Crystal & Space group & Case & Method & Remark & Result \\
\hline
alpha-quartz GeO2 & P3121 & Hf on Ge's site next to interstitial H, charge 0, spin 1/2, about C1 symmetry, nucleus: O with 1 H at 0.98 Å, 1 Hf at 2.02 Å and 1 Ge at 2.18 Å, 2.18 Å from the atom with the most spin & PBEsol on HSE06 geometries & this charge is never the stable one & isotropic part of the ¹⁷O hyperfine tensor -126 MHz; anisotropic part b of the ¹⁷O hyperfine interaction (A∥ = a_iso + 2b) -22.2 MHz; C_Q(¹⁷O) -5.36 MHz; spin-up minus spin-down electron count in the atom's Voronoi cell 0.145 electrons \\
alpha-Al₂O₃ & R3̄c & Si replacing Al complexed with Ge replacing Al, charge +1, spin 1/2, about C1 symmetry, nucleus: O with 3 Al at 1.85 to 1.97 Å and 1 Ge at 1.94 Å, 1.94 Å from the atom with the most spin & HSE06 & this charge is never the stable one & isotropic part of the ¹⁷O hyperfine tensor -134 MHz; anisotropic part b of the ¹⁷O hyperfine interaction (A∥ = a_iso + 2b) -19.7 MHz; spin-up minus spin-down electron count in the atom's Voronoi cell 0.117 electrons; local s-channel spin population (PAW-sphere projection) 0.015 electrons; p-projected spin magnetization within the atom's PAW sphere 0.092 electrons \\
monoclinic ZrO₂ & P2₁/c & Ta replacing Zr, charge 0, spin 1/2, about C1 symmetry, nucleus: O with 1 Ta at 2.15 Å and 3 Zr at 2.18 to 2.29 Å, 2.15 Å from the atom with the most spin & PBEsol on HSE06 geometries & - & isotropic part of the ¹⁷O hyperfine tensor 1.89 MHz; anisotropic part b of the ¹⁷O hyperfine interaction (A∥ = a_iso + 2b) -3.50 MHz; C_Q(¹⁷O) -1.14 MHz; spin-up minus spin-down electron count in the atom's Voronoi cell 0.038 electrons \\
α-quartz SiO₂ & - & Cu at an interstitial site complexed with Ga replacing Si, charge -1, spin 1/2, about C1 symmetry, nucleus: O with 2 Si at 1.60 to 1.64 Å, 3.24 Å from the atom with the most spin & r2SCAN on HSE06 geometries & this charge is never the stable one; in a test radical the isotropic part was over 25% off the all-electron value & isotropic part of the ¹⁷O hyperfine tensor -25.9 MHz; anisotropic part b of the ¹⁷O hyperfine interaction (A∥ = a_iso + 2b) -5.14 MHz \\
HfZrO₄ & Pc & Sr replacing Hf complexed with C replacing O, polar orthorhombic phase, Hf and Zr in alternate (001) planes, charge -1, spin 1/2, on the O site with 2 Hf and 1 Zr at a mean 2.11 Å, about C1 symmetry, nucleus: O with 2 Zr at 2.05 to 2.18 Å and 1 Hf at 2.12 Å, 2.83 Å from the atom with the most spin & DD-PBE0 on HSE06 geometries & - & isotropic part of the ¹⁷O hyperfine tensor -12.6 MHz; anisotropic part b of the ¹⁷O hyperfine interaction (A∥ = a_iso + 2b) -3.68 MHz; C_Q(¹⁷O) 1.98 MHz; spin-up minus spin-down electron count in the atom's Voronoi cell 0.026 electrons \\
m-HfO₂ & - & Li at an interstitial site complexed with Sn replacing Hf, charge 0, spin 1/2, about C1 symmetry, nucleus: O with 3 Hf at 2.15 to 2.23 Å and 1 Sn at 2.17 Å, 2.17 Å from the atom with the most spin & HSE06 & this charge is never the stable one & isotropic part of the ¹⁷O hyperfine tensor -58.9 MHz; anisotropic part b of the ¹⁷O hyperfine interaction (A∥ = a_iso + 2b) -10.5 MHz; C_Q(¹⁷O) -1.29 MHz; η_EFG 0.57; spin-up minus spin-down electron count in the atom's Voronoi cell 0.073 electrons; local s-channel spin population (PAW-sphere projection) 0.007 electrons \\
monoclinic Ga₂O₃ & - & Mg replacing Ga complexed with Mg replacing Ga, charge 0, spin 1, on the Ga site with 4 O at a mean 1.84 Å and the Ga site with 6 O at a mean 2.00 Å, about C1 symmetry, nucleus: O with 2 Ga at 1.90 to 2.05 Å and 1 Mg at 1.99 Å, 3.17 Å from the atom with the most spin & DD-PBE0 on HSE06 geometries & - & isotropic part of the ¹⁷O hyperfine tensor -33.9 MHz; anisotropic part b of the ¹⁷O hyperfine interaction (A∥ = a_iso + 2b) -55.6 MHz; C_Q(¹⁷O) -10.3 MHz; spin-up minus spin-down electron count in the atom's Voronoi cell 0.713 electrons \\
cubic Y₂O₃ & Ia3̄ & N replacing O complexed with Ge replacing Y, charge +1, spin 1/2, on the Y site with 6 O at a mean 2.28 Å, about C1 symmetry, nucleus: O with 4 Y at 2.25 to 2.32 Å, 3.12 Å from the atom with the most spin & HSE06 & - & isotropic part of the ¹⁷O hyperfine tensor -1.74 MHz; anisotropic part b of the ¹⁷O hyperfine interaction (A∥ = a_iso + 2b) -1.70 MHz; C_Q(¹⁷O) -0.92 MHz; η_EFG 0.61; spin-up minus spin-down electron count in the atom's Voronoi cell 0.009 electrons; p-projected spin magnetization within the atom's PAW sphere 0.007 electrons \\